1. Cu3Rh2Mo3 in R32, #155: MACE-MPA-0 (machine-learned potential) average volume per atom 14.3 Å³/atom
2. Co2Fe13 in C2/m, #12: EAM (force field) average volume per atom 11.6 Å³/atom
3. CuP2MoSe6 in C2/m, #12: rev-vdW-DF2 average volume per atom 21.7 Å³/atom
4. WCu7 in I4/mmm: EAM (force field) average volume per atom 13.1 Å³/atom
5. Sn3As4 in P-43m, #215, at a pressure of 1 GPa: PBEsol+D3 average volume per atom 25.9 Å³/atom
6. C14H10B2Cl4O4 in P-1, #2: r²SCAN+D3(BJ) average volume per atom 11.9 Å³/atom
7. LiMg2AlSe4 in I-4: SevenNet-l3i5 (machine-learned potential) average volume per atom 25.2 Å³/atom
8. Zr2BN in Cmcm, #63: HSE06 average volume per atom 12.7 Å³/atom
9. Al4Au3La2Ge in P-4m2, #115, uniaxial strain ∥ [100]: -2%: PBEsol average volume per atom 20.1 Å³/atom
10. Ga4Cu2VZr in P4mm, #99, uniaxial strain ∥ [100]: -3%: PET-OMat-S (machine-learned potential) average volume per atom 15.5 Å³/atom
11. inverse Heusler Ti2FeGa in F-43m, +1.2% uniaxial strain along [111]: PBEsol average volume per atom 13.5 Å³/atom
12. 1T-HfS2 in P-3m1, +2% uniaxial strain along [0001]: rev-vdW-DF2 average volume per atom 22.4 Å³/atom
13. Fe2PdCo2 in C2/m, #12: PBEsol average volume per atom 11.8 Å³/atom
14. CrCs2ClBr5 in I4mm, #107: vdW-DF-cx average volume per atom 31.1 Å³/atom
15. InCs2I5 in P4/mmm, #123: r2SCAN average volume per atom 51.9 Å³/atom
16. ZnCd5MgTe7 in R3m, #160, uniaxial strain ∥ [11-20]: -1%: PET-OMAD-S (machine-learned potential) average volume per atom 33.1 Å³/atom